According to PBEsol, WMoVCrC2 (P4mm) has a density of states within about 0.2 eV of the Fermi level of 0.447 states/eV per atom, a shear modulus (Hill average) of 187.9 GPa, a Young's modulus (Hill average) of 471.1 GPa, an elastic constant C11 of 580.9 GPa, an elastic constant C12 of 223.4 GPa and an elastic constant C13 of 176.3 GPa.
At the PET-MAD-S 1.6 (machine-learned potential) level, Sn2PbSSeTe (#107) (remark: without LO-TO splitting) shows a top optical phonon of 173 cm⁻¹.
At the LDA level, CrFeB8 (#10) (remark: doubtful: it includes the strain energy of another functional's geometry) shows an energy of mixing from FeB4 and CrB4 in the Pnnm structure of -4.372 meV/atom.
According to PBEsol, Cd5SSe3Te (#160) (+1.2% [11-20] uniaxial strain) has an energy relative to the unstrained cell of 0.534 meV/atom and a uniaxial stress, positive in tension of 0.508 GPa.
At the PET-OMat-S (machine-learned potential) level, NbNi5 (#189) (remark: without LO-TO splitting) shows a top optical phonon of 286 cm⁻¹.
According to PBEsol, LiTlZrF6 (#149) ((0001) plane strained biaxially by +3%, remaining dimensions unchanged) has an energy relative to the unstrained cell of 6.101 meV/atom and a mean in-plane stress, positive in tension of 1.768 GPa.
At the PBEsol level, Ta2HfB6 (#191) (using the Ta2NbB6 cell parameters) shows a density of states within about 0.2 eV of the Fermi level of 0.238 states/eV per atom.
At the GFN1-xTB (tight binding) level, WMoS2Se2 (#187) (remark: doubtful: it relaxed to a cell whose proportions differ from the given one's by over 8%) shows a hole mass (harmonic mean over directions) of 1.048 m_e, a shear modulus (Hill average) of 29.80 GPa, a Young's modulus (Hill average) of 75.44 GPa, an elastic constant C11 of 166.5 GPa and an elastic constant C12 of 31.84 GPa.
According to HSE06, NbPt (Pmma) (-1.6% uniaxial strain along [001]) has a theoretical band gap of 0.00 eV. Measurements on unstrained NbPt (phase not stated) find a band gap of 0 eV (a metal, no gap).
According to OFR2, Pb3WO6 (#12) has a volume of 15.3 Å³ per atom.
At the r2SCAN level, MgRuGa (#63) shows a volume of 15.7 Å³ per atom.
According to rVV10, ZrPtS3Te (#156) (using the ZrHfS3Te cell parameters) has a density of states within about 0.2 eV of the Fermi level of 0.265 states/eV per atom.
According to PBEsol, In2Al2N3Sb (#25) has an energy of formation of -0.36 eV per atom.
According to HSEsol, Ti3AlC (#221) (+0.75% [110] uniaxial strain) has a lowest optical phonon at the zone centre (negative if imaginary) of 219.7 cm⁻¹.
At the r2SCAN+D3(BJ) level, NaHSe (#11) shows a mean electron mass of 0.31 electron masses.
At the PBEsol level, CdAl2O4 (#111) (remark: doubtful: two programs disagree under PBEsol; without LO-TO splitting) shows a top optical phonon of 715 cm⁻¹.